N2H4* → 2 NH2* step on Rh(111) bearing an adlayer of 3.0 CH2CHCH2/nm², 1.01 nm² cell
functional: optB88-vdW//rev-vdW-DF2
remark: the same calculation in rev-vdW-DF2 missed its lab check on clean surfaces' barriers; any barrier to entering the layer is left out
Ea,app (from the gas-phase reactant): -0.71 eV

N2H4(a) → NH2NH(a) + H(a) on the Mo(110) surface with a preadsorbed bromine density of 3.6 atoms/nm², 1.12 nm² cell
functional: r2SCAN+rVV10//rev-vdW-DF2
remark: the same calculation in rev-vdW-DF2 missed its lab check on clean surfaces' barriers; any barrier to entering the layer is left out
Ea,app (from the gas-phase reactant): -1.21 eV

the reaction O2* → 2 O* on Ru(10-15) precovered with 8.9 O per nm², 1.35 nm² cell
functional: RPBE//rev-vdW-DF2
remark: the layer rearranges into a higher form than its reference, and a lower one may exist; the search may have missed a lower arrangement of the layer; any barrier to entering the layer is left out
Ea,app (from the gas-phase reactant): -0.28 eV

the reaction AlHCl2* → AlHCl* + Cl* on Ir(111)
functional: r2SCAN+rVV10//rev-vdW-DF2
remark: the same calculation in rev-vdW-DF2 missed its lab check
Ea,app (from the gas-phase reactant): -3.24 eV

dissociation of adsorbed HI into adsorbed H and I on the Si-terminated (112) surface of tetragonal MoSi2 at an initial oxygen coverage of 14.5 atoms/nm², 1.24 nm² cell
functional: r2SCAN+rVV10//rev-vdW-DF2
remark: the same calculation in rev-vdW-DF2 missed its lab check on clean surfaces' barriers; the layer has a lower arrangement that the search missed; the surface itself rearranges; may include a further rebuilding of the surface; any barrier to entering the layer is left out
Ea,app (from the gas-phase reactant): -0.58 eV

the reaction SiCl3N(CH3)2* → SiCl2N(CH3)2* + Cl* on Si-terminated C49-TiSi2(021) (axes a < c < b)
functional: RPBE//rev-vdW-DF2
Ea,app (from the gas-phase reactant): 1.42 eV

the reaction SiCl2F2* → SiCl2F* + F* on Si-terminated tetragonal WSi2(112)
functional: RPBE//rev-vdW-DF2
Ea,app (from the gas-phase reactant): 1.62 eV

reaction AlH3(N(CH3)3)* → AlH3* + N(CH3)3* on Al-terminated θ-CuAl2(001) precovered with 2.2 acac per nm², 1.83 nm² cell, acac: acetylacetonate
functional: rev-vdW-DF2
remark: this method missed its lab check on clean surfaces' barriers; the layer has a lower arrangement that the search missed; the surface itself rearranges; the layer rearranges into a higher form than its reference, and a lower one may exist; only an estimate, as no saddle converged
Ea,app (from the gas-phase reactant): -0.35 eV

reaction NiCp2* → Ni(Cp)* + (Cp)* on Ni/Si-terminated NiSi(111) precovered with 1.9 (Cp) per nm², 1.54 nm² cell
functional: RPBE//rev-vdW-DF2
remark: any barrier to entering the layer is left out; DFT didn't follow the whole path
Ea,app (from the gas-phase reactant): 1.75 eV